DFT results

rVV10 run on h-boron nitride, shear strain of +1.5% between the [0001] and [1-100] directions finished: E_strained − E_unstrained = 0.049 meV per atom, shear stress τ = 0.072 GPa
GGA-PBEsol run on trigonal Ru-Co-Ag compound RuCo2Ag [No. 156] finished: magnetic moment per atom = 0.73 Bohr magnetons per atom
HSE run on tetragonal Ru-Ir compound RuIr3 [No. 139] finished: ΔE_f = -0.03 eV/atom
PET-OMat-S (machine-learned potential) run on tetragonal PdNi3Ge2 (palladium nickel germanide) [No. 99] finished: ΔE_f = -0.34 eV/atom
MACE-MPA-0 (machine-learned potential) run on cubic Cd-Rh-In compound CdRh2In [No. 225] finished: lowest Γ-point phonon frequency excluding acoustic modes (imaginary reported as negative) = 135.9 cm⁻¹
GGA-PBEsol run on tetragonal diruthenium trisilicide [No. 139], in the Ru2Al3 lattice (remark: without LO-TO splitting) finished: highest-frequency Γ mode without LO–TO splitting = 366 cm⁻¹
QSGW run on HfRuIrAl [F-43m] finished: calculated smallest valence-to-conduction band gap at the same k-point = 0.424 eV
r²SCAN run on trigonal Be7CdS5Se3 [No. 156] finished: ΔE_f = -1.01 eV/atom
GGA-PBEsol run on tetragonal Ti-Nb-Zn compound Ti3NbZn2 [No. 123] finished: DOS within ~0.2 eV of E_F = 1.042 states/eV per atom, isotropic shear modulus μ (Hill approximation) = 38.47 GPa, Young's modulus (Voigt–Reuss–Hill average) = 104.7 GPa, elastic stiffness constant C11 = 151.1 GPa, elastic stiffness constant C12 = 132.6 GPa, elastic stiffness constant C13 = 105.3 GPa
SCAN+rVV10 run on tetragonal NiAl4Si (nickel aluminum silicide) [No. 123], in the PtAl4Si lattice finished: DOS within ~0.2 eV of E_F = 0.308 states/eV per atom
GGA-PBEsol run on orthorhombic K2Mg3PbP4 (potassium magnesium lead phosphide) [No. 21] finished: compression modulus = 24 GPa
GGA-PBEsol run on trigonal As3In6NP2 [No. 156], biaxial ε_∥ = -2%, (0001) plane finished: E_strained − E_unstrained = 7.869 meV per atom, average in-plane normal stress (+ tensile, − compressive) = -2.599 GPa
r2SCAN+D3(BJ) run on trigonal HfZrTiSe6 (hafnium zirconium titanium selenide) [No. 149] finished: ΔE_f = -1.46 eV/atom
GGA-PBEsol run on tetragonal PtPdSi (platinum palladium silicide) [No. 129] finished: compression modulus = 215 GPa
GGA-PBEsol run on Sc2HfCu [P4/mmm], -1% uniaxial strain along [001] finished: volume = 19.3 Å³/atom
optB88-vdW run on monoclinic AgZnInS3 (silver zinc indium sulfide) [No. 8] finished: lowest Γ-point phonon frequency excluding acoustic modes (imaginary reported as negative) = 31.86 cm⁻¹